Ga interstitial near the amorphous HfO$_2$/amorphous In$_3$GaZn$_2$O$_8$ interface, 3.5 Å into the amorphous HfO2 from interface 1, bonded to 5 O at charge +3, bonded to 1 Hf + 3 O at charge +1
functional: HSE06 hybrid DFT
remark: one site in one model; one charge is only metastable; not converged with the cell's size; this method missed its lab check; includes rebonding
ε$_{vert}$(+2→+3) − E$_{VBM}$(a-In$_3$GaZn$_2$O$_8$): 1.11 eV
ionic relaxation energy in charge state +3 after a vertical transition from charge state +2: 2.29 eV
mass-weighted distortion ΔQ (+3/+2): 8.6 amu^½ Å